Computed values

Compound & System & Functional & Result \\
\hline
gaseous SrCl & name: strontium monochloride & ωB97X-D3(BJ) & charge on the Sr atom from Hirshfeld population analysis (HPA) 0.47 e; charge on the Cl atom from Hirshfeld population analysis (HPA) -0.47 e; Hirshfeld atomic spin population of strontium 0.98; Hirshfeld atomic spin population of chlorine 0.02 \\
gaseous Sr(allyl)2 & name: bis(allyl)strontium & ωB97X-D3(BJ) & charge on the Sr atom from Hirshfeld population analysis (HPA) 0.75 e; Hirshfeld charge on each allyl ligand -0.37 e \\
gaseous SrCl⁻ & singlet, anion of: strontium monochloride & ωB97X-D3(BJ) & charge on the Sr atom from Hirshfeld population analysis (HPA) -0.45 e; charge on the Cl atom from Hirshfeld population analysis (HPA) -0.55 e \\
gaseous Sr(allyl) & name: (allyl)strontium & ωB97X-D3(BJ) & charge on the Sr atom from Hirshfeld population analysis (HPA) 0.41 e; allyl Hirshfeld charge -0.41 e; Hirshfeld atomic spin population of strontium 0.94; Hirshfeld spin population on the allyl ligand 0.06 \\
gaseous SrBr2⁺ & doublet, cation of: strontium dibromide & ωB97X-D3(BJ) & charge on the Sr atom from Hirshfeld population analysis (HPA) 1.16 e; per-atom Br Hirshfeld charge -0.08 e; Hirshfeld atomic spin population of strontium 0.01; Hirshfeld atomic spin population of each Br 0.49 \\
gaseous SrCp2 & name: bis(cyclopentadienyl)strontium & ωB97X-D3(BJ) & charge on the Sr atom from Hirshfeld population analysis (HPA) 0.71 e; Hirshfeld charge of each Cp ring -0.35 e \\